Simulation summary

C$_{2}$Cs$_{2}$N (I4/mmm, tetragonal) by HSE06 hybrid DFT -> calculated smallest direct gap 3.76 eV
YPtP (P63/mmc) by r2SCAN meta-GGA -> shear modulus 55 GPa, Young's modulus 146 GPa
Fe$_{3}$Nb$_{2}$Zr$_{14}$ (P6/mmm, hexagonal) by r2SCAN meta-GGA (remark: the magnetic order is undecided) -> maximum local moment m$_{max}$ 2.42 μ_B, volume magnetization μ$_{0M}$ 0.00 T, modulus of the electron spin polarization P(E$_{F}$) 0.0 %, energy gain of the FM state over the most stable alternative spin configuration -1 meV per magnetic atom
BaCuLaO$_{5}$Tl (P4/nmm, tetragonal) by r2SCAN meta-GGA -> V/N 14.7 Å^3/atom